Simulation summary

rVV10 gives FeGa2O4 (space group P-3m1) a density of states N(E) averaged over approximately EF ± 0.2 eV of 0.345 states/eV per atom, a spin polarization near the Fermi level of -86.62 %, a GH of 42.80 GPa, an isotropic Young's modulus in the Voigt–Reuss–Hill (VRH) scheme of 112.0 GPa, a second-order elastic constant C11 of 216.2 GPa and a second-order elastic constant C12 of 98.91 GPa. DFT (LDA) gives NbSnS2Se2 (space group P-6m2) (at 1 GPa) a density of states N(E) averaged over approximately EF ± 0.2 eV of 0.566 states/eV per atom. hybrid DFT (HSE06) predicts that orthorhombic NiScC2 (space group Amm2) has a density of states N(E) averaged over approximately EF ± 0.2 eV of 0.171 states/eV per atom, a mean Fermi velocity ⟨vF⟩ of 5.324 10⁵ m/s, a GH of 109.5 GPa, an isotropic Young's modulus in the Voigt–Reuss–Hill (VRH) scheme of 274.4 GPa, a VRH Poisson's ratio of 0.253 and a polycrystalline P-wave velocity of 8.097 km s⁻¹. hybrid DFT (HSE06) predicts that cubic MgCa3O (space group Pm-3m) has a density of states N(E) averaged over approximately EF ± 0.2 eV of 0.364 states/eV per atom. DFT (LDA) predicts that hexagonal NiMn5 (space group P-62m) has a density of states N(E) averaged over approximately EF ± 0.2 eV of 1.279 states/eV per atom. r2SCAN+SOC gives PbGeSi8 (space group R3m) a density of states N(E) averaged over approximately EF ± 0.2 eV of 0.092 states/eV per atom. DFT (r2SCAN) gives tetragonal GaAgAu2 (space group P4/mmm) (in the Pd2AgGa lattice) a density of states N(E) averaged over approximately EF ± 0.2 eV of 0.246 states/eV per atom, a mean Fermi velocity ⟨vF⟩ of 11.19 10⁵ m/s, a direction-averaged ωp of 8.900 eV, a basal-plane Drude plasma energy ħω_p of 9.056 eV, a free-carrier plasma energy in the c direction of 8.578 eV and a product of resistivity and electron mean free path, averaged over directions of 8.627 10⁻¹⁶ Ω m². DFT (r2SCAN) gives tetragonal Sc2S (space group P4/nmm) a density of states N(E) averaged over approximately EF ± 0.2 eV of 0.703 states/eV per atom. hybrid DFT (HSE06) predicts that CoPdGe4 (space group R-3m) has a density of states N(E) averaged over approximately EF ± 0.2 eV of 0.231 states/eV per atom, a GH of 41.16 GPa, an isotropic Young's modulus in the Voigt–Reuss–Hill (VRH) scheme of 110.9 GPa, a second-order elastic constant C11 of 180.2 GPa, a second-order elastic constant C12 of 102.3 GPa and a second-order elastic constant C13 of 92.36 GPa. DFT (r2SCAN) predicts that orthorhombic Mo2TiNb (space group Imm2) has a density of states N(E) averaged over approximately EF ± 0.2 eV of 0.841 states/eV per atom, a mean Fermi velocity ⟨vF⟩ of 4.253 10⁵ m/s, a direction-averaged ωp of 5.797 eV and a product of resistivity and electron mean free path, averaged over directions of 8.272 10⁻¹⁶ Ω m². DFT-PBEsol gives tetragonal SnCuMg2 (space group P4/mmm) (remark: doubtful) a density of states N(E) averaged over approximately EF ± 0.2 eV of 0.342 states/eV per atom and a mean Fermi velocity ⟨vF⟩ of 10.01 10⁵ m/s. DFT-PBEsol predicts that tetragonal Al2AgLi (space group P4/mmm) has a density of states N(E) averaged over approximately EF ± 0.2 eV of 0.307 states/eV per atom, a mean Fermi velocity ⟨vF⟩ of 7.171 10⁵ m/s, a direction-averaged ωp of 6.095 eV, a basal-plane Drude plasma energy ħω_p of 6.658 eV, a free-carrier plasma energy in the c direction of 4.772 eV and a product of resistivity and electron mean free path, averaged over directions of 12.64 10⁻¹⁶ Ω m². HSE03 gives tetragonal MnTi4 (space group I4/m) (in the Ti4Mo lattice) a density of states N(E) averaged over approximately EF ± 0.2 eV of 1.149 states/eV per atom. r2SCAN+rVV10 predicts that monoclinic NiV4 (space group C2/m) (ε_biax = +1.5% in the (001) plane) has a density of states N(E) averaged over approximately EF ± 0.2 eV of 0.980 states/eV per atom, an E_strain of 4.992 meV/atom and an average in-plane normal stress (+ tensile, − compressive) of 4.576 GPa. AM05 predicts that TiTaMnNi (space group F-43m) has a density of states N(E) averaged over approximately EF ± 0.2 eV of 1.082 states/eV per atom and a mean Fermi velocity ⟨vF⟩ of 2.884 10⁵ m/s. mBEEF predicts that L12 GaNi3 has a density of states N(E) averaged over approximately EF ± 0.2 eV of 0.488 states/eV per atom, a mean Fermi velocity ⟨vF⟩ of 3.253 10⁵ m/s, a spin polarization near the Fermi level of -55.85 % and a largest atomic spin magnetic moment of 0.378 Bohr magnetons. r2SCAN+D3(BJ) gives orthorhombic Au3SF2 (space group Immm) (uniaxial [100] strain of +2.4%) a density of states N(E) averaged over approximately EF ± 0.2 eV of 0.217 states/eV per atom, an E_strain of 1.965 meV/atom and an axial stress under uniaxial loading (tensile positive) of 1.694 GPa. DFT (LDA) gives VRu2Ga (space group Fm-3m) a density of states N(E) averaged over approximately EF ± 0.2 eV of 0.220 states/eV per atom and a mean Fermi velocity ⟨vF⟩ of 4.177 10⁵ m/s. DFT (r2SCAN) predicts that Heusler GaNi2Hf (in the TiNi2Ga lattice) has a density of states N(E) averaged over approximately EF ± 0.2 eV of 0.634 states/eV per atom, a mean Fermi velocity ⟨vF⟩ of 3.671 10⁵ m/s, a largest atomic spin magnetic moment of 0.000 Bohr magnetons, a direction-averaged ωp of 4.494 eV and a product of resistivity and electron mean free path, averaged over directions of 9.655 10⁻¹⁶ Ω m². MS0 predicts that orthorhombic CuRuZr4 (space group Cmmm) (ε_biax = +1% in the (100) plane) has a density of states N(E) averaged over approximately EF ± 0.2 eV of 0.618 states/eV per atom, an E_strain of 2.003 meV/atom and an average in-plane normal stress (+ tensile, − compressive) of 1.987 GPa. SCAN+rVV10 gives 211 MAX phase AlTa2C (ε_biax = +2.4% in the (10-10) plane, all other strains zero) a density of states N(E) averaged over approximately EF ± 0.2 eV of 0.336 states/eV per atom, an E_strain of 23.66 meV/atom and an average in-plane normal stress (+ tensile, − compressive) of 10.43 GPa. DFT (LDA) predicts that tetragonal SnCd2Mg (space group P4/mmm) (in the MgAg2Sn lattice) has a density of states N(E) averaged over approximately EF ± 0.2 eV of 0.330 states/eV per atom and a mean Fermi velocity ⟨vF⟩ of 12.29 10⁵ m/s. revTPSS predicts that orthorhombic NiRuMo2 (space group Pmmm) has a density of states N(E) averaged over approximately EF ± 0.2 eV of 0.927 states/eV per atom, a mean Fermi velocity ⟨vF⟩ of 3.583 10⁵ m/s and a structural energy difference relative to the P4/mmm form of 50.11 meV/atom. r2SCAN-L predicts that tetragonal Cu3RuTi4 (space group P4mm) has a density of states N(E) averaged over approximately EF ± 0.2 eV of 0.867 states/eV per atom. DFT-PBEsol gives Ti3MoAl4 (space group C2/m) a density of states N(E) averaged over approximately EF ± 0.2 eV of 0.745 states/eV per atom, a GH of 56.63 GPa, an isotropic Young's modulus in the Voigt–Reuss–Hill (VRH) scheme of 149.3 GPa, a VRH Poisson's ratio of 0.318, a polycrystalline P-wave velocity of 6.742 km s⁻¹ and a transverse sound velocity vt of the polycrystalline aggregate of 3.482 km s⁻¹. DFT (LDA) gives Ti6PdAg (space group Pm-3) a density of states N(E) averaged over approximately EF ± 0.2 eV of 1.216 states/eV per atom. hybrid DFT (HSE06) predicts that orthorhombic Ir2C (space group Pnnm) has a density of states N(E) averaged over approximately EF ± 0.2 eV of 0.363 states/eV per atom. vdW-DF2 predicts that orthorhombic CuNb4 (space group Fmmm) has a density of states N(E) averaged over approximately EF ± 0.2 eV of 1.028 states/eV per atom. hybrid DFT (HSE06) gives ZrAl3-type Pd3In (space group I4/mmm) (+2% biaxial strain in the (100) plane, other dimensions held) a density of states N(E) averaged over approximately EF ± 0.2 eV of 0.142 states/eV per atom, an E_strain of 12.67 meV/atom and an average in-plane normal stress (+ tensile, − compressive) of 5.977 GPa. DFT-PBEsol gives tetragonal AlPtSi (space group P4/nmm) (in the PtGaSi lattice) a density of states N(E) averaged over approximately EF ± 0.2 eV of 0.360 states/eV per atom, a direction-averaged ωp of 6.363 eV, a basal-plane Drude plasma energy ħω_p of 6.774 eV, a free-carrier plasma energy in the c direction of 5.450 eV, a product of resistivity and electron mean free path, averaged over directions of 11.03 10⁻¹⁶ Ω m² and a basal-plane resistivity scaling figure of merit (ρ0λ) of 9.646 10⁻¹⁶ Ω m². r2SCAN-L predicts that orthorhombic NbHf3CN3 (space group Pmm2) (remark: doubtful: the k-mesh, or the interpolation on it, may be too coarse) has a density of states N(E) averaged over approximately EF ± 0.2 eV of 0.298 states/eV per atom. DFT (LDA) predicts that cubic MnCrNb2 (space group Fm-3m) has a density of states N(E) averaged over approximately EF ± 0.2 eV of 0.778 states/eV per atom.